Simulation summary

Within transition-state theory on r2SCAN+rVV10, the reaction Ru(tmm)(CO)3 → Ru(tmm)(CO)2* + CO* (Ru(tmm)(CO)3 = tricarbonyl(trimethylenemethane)ruthenium) at a full inhibitor layer of 1,2-ethanedithiol (bound by ethanedithiol → C2H5S2* + ½ H2; 3.2 per nm²) on bare Ru(0001) (1.57 nm² cell, gas at 10 Pa) (remark: not checked against measurements; from a constrained structure, not a true saddle; the inhibitors move aside, over an unknown barrier; the top may be a constrained point on the way into the layer; with estimated vibrations) is found to have an Arrhenius Ea of the reaction from the adsorbed state at 250 °C of 0.15 eV, a lg(A/s⁻¹) for the forward reaction of the adsorbed reactant, T = 250 °C of 12.8, a log10 of the forward rate constant from the adsorbed state (s⁻¹) at 250 °C of 11.4, a decadic logarithm of the reverse reaction rate constant, k in s⁻¹, at 250 °C of 3.5 and a log10 of the forward rate per site in s⁻¹ at 250 °C, ignoring the reverse reaction of 1.6.

The reaction Ru(EtCp)2 → C14H17Ru* + H* (by C-H scission; Ru(EtCp)2 = bis(ethylcyclopentadienyl)ruthenium) at a full inhibitor layer of butanethiol (bound by BuSH → C4H9S* + ½ H2; 6.5 per nm²), less one molecule per cell, on clean NiAl(110) (0.92 nm² cell) was studied in rev-vdW-DF2//r2SCAN+rVV10 (remark: not checked against measurements; a higher saddle may lie on the way; a lower path may exist; the reference layer relaxed to a lower form), where its ΔETS (vs. separated reactants) equals 3.34 eV, its activation barrier relative to the adsorbed state equals 4.06 eV and its shift of the transition-state energy by the inhibitor, inhibited less uninhibited surface, each at its best site equals 3.32 eV.

Within transition-state theory on HSE06-D3(BJ)//r2SCAN+rVV10, the reaction MoOCl(μ-O)* + H2 → MoHCl(OH)(μ-O)* on Si(100)-(2×1), with one H on each dimer atom, carrying the product of Si-H* + MoO2Cl2 → Si-MoO2Cl* + HCl (with one of its O inserted into a bond of the surface) (1.18 nm² cell, gas at 10 Pa) (remark: not checked against measurements; a barrierless path may exist; a spin crossing wasn't calculated; a structure isn't fully relaxed; its electronic state is in doubt; the path runs on past a lower product; the path was followed in a higher electronic state; the precursor's own reaction is doubtful; the product can fall back, so it assumes a further step that takes 1 s) is found to have a base-10 logarithm of the per-site net rate in s⁻¹ at 150 °C, assuming no competing reactions of -7.5, a base-10 logarithm of the per-site net rate in s⁻¹ at 250 °C, assuming no competing reactions of -7.2, a base-10 logarithm of the per-site net rate in s⁻¹ at 350 °C, assuming no competing reactions of -7.6 and a base-10 logarithm of the per-site net rate in s⁻¹ at 450 °C, assuming no competing reactions of -7.9.

Tris(methylcyclopentadienyl)yttrium adsorbed on a full inhibitor layer of aniline (bound by aniline → C6H6N* + ½ H2; 2.7 per nm²) on bare W(110) (1.48 nm² cell) was studied in r2SCAN+rVV10 (remark: not checked against measurements), where its E_ads of the molecule (negative = bound) equals -1.09 eV.

(cyclopentadienyl)tris(dimethylamido)hafnium adsorbed on a full inhibitor layer of octylphosphonic acid (bound by OctPO3H2 + OH* → PC8H17O3* + H* + H2O; 5.0 per nm²) on a-HfO₂ with an OH site density of 6.7 sites/nm² (1.19 nm² cell) was studied in rev-vdW-DF2//r2SCAN+rVV10 (remark: not checked against measurements; one patch of a glass that a learned potential made; the reference layer relaxed to a lower form), where its E_ads of the molecule (negative = bound) equals -0.57 eV.

The reaction Ru(tmm)(CO)3 → C7H5O3Ru* + H* (by C-H scission; Ru(tmm)(CO)3 = tricarbonyl(trimethylenemethane)ruthenium) on bare WC(0001), W-terminated (0.88 nm² cell) was studied in rev-vdW-DF2//r2SCAN+rVV10 (remark: r2SCAN+rVV10 missed its lab check on barriers; the adsorbed molecule has a nearly broken bond), where its activation barrier relative to the adsorbed state equals 0.58 eV.

Within transition-state theory on HSE06-D3(BJ)//r2SCAN+rVV10, the reaction O-H* + AlH3(NMe3) → O-AlH2(NMe3)* + H2 (AlH3(NMe3) = trihydrido(trimethylamine)aluminium) at a full inhibitor layer of (dimethylamino)trimethylsilane (bound by SiMe3(NMe2) + H* → SiC3H9* + C2H7N; 2.8 per nm²), less one molecule per cell, on a-SiO₂ with an OH site density of 4.1 sites/nm² (1.45 nm² cell, gas at 10 Pa) (remark: not checked against measurements; one patch of a glass that a learned potential made; the slab has a lower form; with estimated vibrations) is found to have a log10 of the forward rate constant from the adsorbed state (s⁻¹) at 250 °C of 3.3.

The reaction [C7H8N]* + MoCl5 → Cl* + [C7H8N]MoCl4 at a full inhibitor layer of p-toluidine (bound by toluidine → C7H8N* + ½ H2; 5.6 per nm²) on bare TiN(100) (1.78 nm² cell) was studied in rev-vdW-DF2//r2SCAN+rVV10 (remark: not checked against measurements; from a constrained structure, not a true saddle; the adsorbed precursor is ionized, so this holds only at about one per cell), where its activation barrier relative to the adsorbed state equals 7.99 eV.